{"compound": "FeRh4Al5", "space_group": "P4/mmm, tetragonal", "system": "element: Fe", "method": "r2SCAN, contact part", "Fermi contact hyperfine field at Fe [T]": 3.5}